CaCu5-type Pt5Sr, r2SCAN-relaxed structure / LAK + Boltzmann transport with a constant relaxation time (remark: the same calculation in r2SCAN missed its lab check on Hall coefficients for a constant mean free path; the mean Hall coefficient's sign depends on the scattering that is assumed) / ordinary low-field Hall coefficient R_H for B ∥ a at 295 K (negative for electrons) 0.662 ×10⁻¹⁰ m³/C / low-field ordinary R_H (295 K, H ∥ c) 2.58 ×10⁻¹⁰ m³/C / ordinary ⟨R_H⟩ (295 K, B → 0, orientation average) 1.30 ×10⁻¹⁰ m³/C
MgNiGe [Pnma], r2SCAN structure, axes b < a < c / HSE06 + Boltzmann transport with a constant relaxation time (remark: the same calculation in r2SCAN missed its lab check on Hall coefficients for a constant mean free path; the mean Hall coefficient's sign depends on the scattering that is assumed; so anisotropic that a polycrystal's value can lie far from the mean) / ordinary low-field Hall coefficient R_H for B ∥ a at 295 K (negative for electrons) 2.24 ×10⁻¹⁰ m³/C / ordinary R_H (B ∥ b, B → 0, 295 K) 0.423 ×10⁻¹⁰ m³/C / low-field ordinary R_H (295 K, H ∥ c) 1.21 ×10⁻¹⁰ m³/C / ordinary ⟨R_H⟩ (295 K, B → 0, orientation average) 1.29 ×10⁻¹⁰ m³/C
rock-salt scandium monobismuthide, r2SCAN-relaxed structure / HSE06 + Boltzmann transport with a constant mean free path (remark: the same calculation in r2SCAN missed its lab check; without dispersion, so weakly bound layers or chains may lie too far apart; the mean Hall coefficient's sign depends on the scattering that is assumed) / low-field Hall coefficient R_0 at T = 295 K -7.36 ×10⁻¹⁰ m³/C
KAu3Sn3 [Pmmn], r2SCAN structure, axes a < b < c / HSE06 + Boltzmann transport with a constant relaxation time (remark: the same calculation in r2SCAN missed its lab check on Hall coefficients for a constant mean free path) / ordinary low-field Hall coefficient R_H for B ∥ a at 295 K (negative for electrons) 3.28 ×10⁻¹⁰ m³/C / ordinary R_H (B ∥ b, B → 0, 295 K) -2.07 ×10⁻¹⁰ m³/C / low-field ordinary R_H (295 K, H ∥ c) -2.85 ×10⁻¹⁰ m³/C / ordinary ⟨R_H⟩ (295 K, B → 0, orientation average) -0.547 ×10⁻¹⁰ m³/C
Al2H2Sr [P-3m1, No. 164], r2SCAN-relaxed structure / HSE06 + Boltzmann transport with a constant mean free path (remark: the same calculation in r2SCAN missed its lab check; its Fermi surface is small, so slight doping could change this greatly; the mean Hall coefficient's sign depends on the scattering that is assumed) / ordinary low-field Hall coefficient R_H for B ∥ a at 295 K (negative for electrons) -202 ×10⁻¹⁰ m³/C / low-field ordinary R_H (295 K, H ∥ c) 79.2 ×10⁻¹⁰ m³/C / ordinary ⟨R_H⟩ (295 K, B → 0, orientation average) -108 ×10⁻¹⁰ m³/C
CuPbY [P6_3mc, No. 186], r2SCAN-relaxed structure / HSE06 + Boltzmann transport with a constant relaxation time (remark: the same calculation in r2SCAN missed its lab check on Hall coefficients for a constant mean free path; the mean Hall coefficient's sign depends on the scattering that is assumed; so anisotropic that a polycrystal's value can lie far from the mean) / ordinary low-field Hall coefficient R_H for B ∥ a at 295 K (negative for electrons) 38.8 ×10⁻¹⁰ m³/C / low-field ordinary R_H (295 K, H ∥ c) 61.1 ×10⁻¹⁰ m³/C / ordinary ⟨R_H⟩ (295 K, B → 0, orientation average) 46.2 ×10⁻¹⁰ m³/C
AsGa2Rh5 [Pbam, No. 55], r2SCAN cell and atomic positions, with b > a > c / PBEsol + Boltzmann transport with a constant mean free path (remark: the same calculation in r2SCAN missed its lab check) / ordinary low-field Hall coefficient R_H for B ∥ a at 295 K (negative for electrons) 0.839 ×10⁻¹⁰ m³/C / ordinary R_H (B ∥ b, B → 0, 295 K) 0.441 ×10⁻¹⁰ m³/C / low-field ordinary R_H (295 K, H ∥ c) 0.642 ×10⁻¹⁰ m³/C / ordinary ⟨R_H⟩ (295 K, B → 0, orientation average) 0.641 ×10⁻¹⁰ m³/C
LaNi2Al3 [Cmcm], r2SCAN structure, axes c < b < a / HSE06 + Boltzmann transport with a constant mean free path (remark: the same calculation in r2SCAN missed its lab check; the mean Hall coefficient's sign depends on the scattering that is assumed) / ordinary low-field Hall coefficient R_H for B ∥ a at 295 K (negative for electrons) 3.25 ×10⁻¹⁰ m³/C / ordinary R_H (B ∥ b, B → 0, 295 K) 1.72 ×10⁻¹⁰ m³/C / low-field ordinary R_H (295 K, H ∥ c) -7.45 ×10⁻¹⁰ m³/C / ordinary ⟨R_H⟩ (295 K, B → 0, orientation average) -0.825 ×10⁻¹⁰ m³/C